We ran GGA-PBEsol on NiFe (R-3m, rhombohedral) and found that its formation energy from the elements is 0.04 eV/atom.
When Sn2MgO3 (Cmm2) is calculated with RPBE (remark: doubtful: it relaxed to a cell whose proportions differ from the given one's by over 8%), the formation energy from the elements is -1.47 eV/atom.